Computed values

Compound & Functional & Remark & Defect formation energy at the boundary minus that of the same defect in bulk RuAl [eV] \\
\hline
diffusion of the Al vacancy along the Σ5 (310)[001] symmetric tilt grain boundary in CsCl-type RuAl & RPBE & not checked against measurements; not relaxed in its magnetic state & -1.11 \\